polar orthorhombic HfO₂ (space group Pca2_1) with 6.25% of the cations replaced by Sc and 6.25% by P, stress-free, one quasi-random Hf28Sc2P2O64 cell, uniform polarization reversal with oxygen crossing the cation planes, through Pbcm by r²SCAN+rVV10 → cell volume per cation at the saddle point 32.35 Å3, calculated band-gap energy (at the transition state) 4.2 eV
rock-salt phase of AlN containing 2.08 at.% Ti (cation basis) and 2.08 at.% C (anion basis), stress-free, one quasi-random Al47TiCN47 cell by r²SCAN+rVV10 → volume/cation 16.54 Å3
layered hexagonal (held flat) ZnO with Cd on 25% of the cation sites, clamped to the wurtzite phase's (0001) plane at -3% biaxial strain, one quasi-random Zn36Cd12O48 cell by r²SCAN+rVV10 → volume/cation 25.35 Å3, axial ratio c/a 1.754, (σxx + σyy)/2 with z along the plane normal, tensile positive -10.0 GPa
wurtzite GaN alloyed with Zn and W at 12.5% and 4.17% of the cation sites, respectively, stress-free, one quasi-random Ga40Zn6W2N48 cell, uniform polarization reversal through the layered hexagonal structure by r²SCAN+rVV10 → cell volume per cation at the saddle point 22.52 Å3, lattice parameter ratio c/a of the transition-state structure 1.426, calculated band-gap energy (at the transition state) 1.3 eV
orthorhombic antipolar Hf₀.₅Zr₀.₅O₂ (space group No. 61, Pbca) containing chromium on 18.8% of its cation sites and charge-balancing oxygen vacancies on 4.69% of its O sites, stress-free, one quasi-random Hf13Zr13Cr6O61 cell by r²SCAN+rVV10 → volume/cation 32.52 Å3, total magnetic moment of the cell (spin only, ferromagnetic initialization) 18 Bohr magnetons
ZrO₂ (polar orthorhombic Pca2₁) doped with Er on 6.25% of the cation sublattice and charge-balanced by vacancies on 1.56% of O sites, clamped to the polar phase's (111) plane at 0% biaxial strain, in its own lowest orientation, one quasi-random Zr30Er2O63 cell by r²SCAN+rVV10 → volume/cation 34.24 Å3, (σxx + σyy)/2 with z along the plane normal, tensile positive 0.1 GPa
wurtzite AlN alloyed with Zn and Hf at 16.7% and 16.7% of the cation sites, respectively, (0001) film at -2% biaxial strain, one quasi-random Al32Zn8Hf8N48 cell, uniform polarization reversal through the layered hexagonal structure by r²SCAN+rVV10 → cell volume per cation at the saddle point 20.48 Å3, lattice parameter ratio c/a of the transition-state structure 1.514, calculated band-gap energy (at the transition state) 1.7 eV
zinc blende Zn0.67Mg0.33O with Al on 8.33% of the cation sites and compensating vacancies on 4.17% of the cation sites, stress-free, one quasi-random Zn26Mg16Al4O48 cell by r²SCAN+rVV10 → volume/cation 23.11 Å3